First-principles data

Compound; Case; Theory; Remark; Result
Si on Hf's site near the interface of amorphous HfO2 on amorphous In3GaZn2O8; 2.5 Å into the amorphous HfO2 from interface 1, at a site bonded to 8 O; r2SCAN meta-GGA; "one site in one model; one charge is only metastable; the glass itself may hold the carrier; involves a charge at which the stack's own anions bond to each other; not converged with the cell's size; the same calculation in HSE06 missed its lab check"; "transition level above valence band of amorphous In3GaZn2O8 (+4/+3) -0.69 eV; transition level above valence band of amorphous In3GaZn2O8 (+4/+2) -0.57 eV; transition level above valence band of amorphous In3GaZn2O8 (+3/+2) -0.45 eV"
Zn on Al's site near the interface of amorphous Al2O3 on amorphous In3GaZn2O8; 1.2 Å into the amorphous Al2O3 from interface 2, at a site bonded to 4 O; HISS; "one site in one model; a metastable level in HSE06; involves a charge at which the stack's own anions bond to each other; the same calculation in HSE06 missed its lab check"; transition level above valence band of amorphous In3GaZn2O8 (+1/0) 1.47 eV